formula & system & functional & remark & result \\
\hline
reaction TiCpCl3* → TiCpCl2* + Cl* on Si-terminated C54-TiSi2(111) precovered with 7.3 CH3 per nm² & cell cross-section 1.36 nm^2 & rev-vdW-DF2 & this method missed its lab check on clean surfaces' barriers; the barrier may be too high, as the path starts above the reactants' lowest state; the surface itself rearranges; counts from the reactant's rearranged layer; the top may be too high, as its layer is in a higher form than the reactant's; may include a further rebuilding of the surface & apparent activation barrier, referenced to the gas-phase reactant 0.55 eV \\
amorphous form of In$_2$O$_3$ & In atom (with a share of the trapped electrons; neighbours O at 2.14, 2.17, 2.19, 2.21 and 2.32 Å; nearest metal In at 3.00 Å; 2.94 Å from the defect) at interstitial H (charge -1; as a hydroxyl; nearest metals In at 2.3 Å, In at 2.6 Å, In at 2.7 Å, In at 2.9 Å and In at 3.0 Å) & r2SCAN & a learned potential made the glass; metals trap two of the electrons, and in HSE06 such forms are almost never as stable as charge +1; includes a lasting rearrangement of the glass & number of s electrons gained within the atom's sphere on introducing the defect 0.06 \\